{"formula": "scandium monobismuthide (ScBi)", "sg": "Fm-3m, cubic", "xc": "PBEsol", "elastic modulus C44 [GPa]": 20.34}